## BBr₃ crystal, P63/m molecular crystal with 2 formula units in the primitive unit cell
rev-vdW-DF2 results
remark: the crystal's vibrations may need more k-points
lowest Γ-point optical phonon wavenumber: 28 cm-1

## cubic Y2O3 in Ia-3, interstitial F
hybrid DFT (HSE06) results
remark: a lower state may be missing; the guest may have taken a host atom's site; a further charge may be stable; this method missed its lab check
maximum stable charge state: 1 e

## bare α-Al2O3(0001), band of the symmetric N-C stretch of CH3 bonded to N (mixed with the rock of CH3 bonded to N; one mode per cell) at the reacting site after the step SiMe3(NMe2) → SiMe3* + NMe2*, 1.4 nm² cell
DFT-PBEsol results
remark: such values missed their lab check in r2SCAN+rVV10; the product may have lower forms
harmonic normal-mode frequency: 987 cm-1

## the gas-phase dissociative electron attachment e⁻ + VO → V⁻ + O
r2SCAN-D4//ωB97X-D3(BJ) results
remark: not checked against measurements
thermodynamic threshold energy at 0 K: 6.22 eV

## reaction Rh(acac)(CO)2* → Rh(CO)2* + acac* on Rh(111) precovered with 10.2 Si per nm², 1.57 nm² cell, acac: acetylacetonate
harmonic transition-state theory on RPBE//rev-vdW-DF2 results
remark: may be too fast, as any rise to the separated fragments isn't counted
log₁₀ of the forward rate constant kf (s⁻¹) at 200 °C: 10.1
log₁₀ of the forward rate constant kf (s⁻¹) at 300 °C: 10.7
log₁₀ of the forward rate constant kf (s⁻¹) at 400 °C: 11.1
reactive sticking coefficient at 300 °C (log10): 0.0

## Co(0001) with an adatom, added Co atom (originally bonded to 3 Co) carrying 2 Cl and 2 NH3, 1.31 nm² cell
r2SCAN+rVV10 results
remark: a state may be metastable
Bader charge of the Co atom: 0.69 e
total Bader charge of the ligands: -1.10 e
outward shift of the Co atom: 0.28 Å
smallest bond length linking the cobalt atom to the surface: 2.37 Å
number of bonds anchoring the cobalt atom to the surface that remain: 3

## Σ51 (117)[1-10] symmetric tilt grain boundary in rock-salt MgO
DFT (r2SCAN) results
remark: not checked against measurements
grain-boundary energy, γGB: 2.053 J/m2
grain boundary excess volume per unit area: 1.30 Å

## amorphous mixed oxide of indium, gallium and zinc in the atomic proportions 2:2:1, O atom (bonded to 3 In and 1 Ga; to 2 In and 1 Ga without the defect; 3.74 Å from the defect) at interstitial H (charge -1; as a hydroxyl; nearest metals In at 2.6 Å, In at 2.6 Å, In at 2.8 Å, Zn at 3.1 Å and In at 3.2 Å)
DFT (r2SCAN) results
remark: not checked against measurements; a learned potential made the glass; metals trap two of the electrons, and in HSE06 such forms are almost never as stable as charge +1; includes a lasting rearrangement of the glass; without the cell's charged background, about 0.2 eV higher per unit of positive charge; with the core hole its sign may differ
initial-state O 1s core-level binding energy shift relative to the O average in the defect-free film: -0.14 eV
change in the atom's initial-state O 1s binding energy on introducing the defect: 0.23 eV

## elementary step *N₂H₄ → 2 *NH₂ on Ir(111) in the presence of 3.9 preadsorbed NH species per nm², supercell area of 1.03 nm²
harmonic transition-state theory on r2SCAN+rVV10//rev-vdW-DF2 results
remark: the same calculation in rev-vdW-DF2 missed its lab check on clean surfaces' barriers; the layer has a lower arrangement that the search missed; the search may have missed a lower arrangement of the layer
log₁₀ of the forward rate constant kf (s⁻¹) at 200 °C: 8.6
log₁₀ of the forward rate constant kf (s⁻¹) at 300 °C: 9.2
log₁₀ of the forward rate constant kf (s⁻¹) at 400 °C: 9.6
common logarithm of the rate constant of the back reaction in s⁻¹ per site, at 300 °C and unit coverages: 1.3

## hydroxyl-covered monoclinic ZrO₂(1̄11) with a bridging OH density of 4.5 × 10¹⁴ cm⁻², Mo atom (bonded to 6 C) of intact adsorbed Mo(CO)6, surface concentration Γ = 0.75 nm⁻²
PBEsol ΔSCF on r2SCAN+rVV10 geometries results
remark: its lab check passed, but had no case like this; its calibration, in a metal, may not carry over; less sure for a transition metal in a compound
Mo 3d5/2 XPS peak position on a binding-energy scale zeroed at the adsorbate-free surface's vacuum level and calibrated with one measured line: 234.13 eV

## gas-phase reaction RuCpEt(CO)2 → RuEt(CO)2 + Cp
a collision-limit estimate on CCSD(T)//PBE0-D3(BJ) results
remark: not checked against measurements
log10 k∞ (s⁻¹), upper bound, 200 °C: -23.3
log10 k∞ (s⁻¹), upper bound, 300 °C: -15.6
log10 k∞ (s⁻¹), upper bound, 400 °C: -10.3

## octafluorocyclobutane adsorbed on α-quartz SiO2(0001) with 9.7 geminal silanols per nm², non-dissociative adsorption, θ = 0.70 nm⁻²
r2SCAN+rVV10 results
smallest interatomic distance between non-bonded adsorbate F and surface Si atoms: 3.23 Å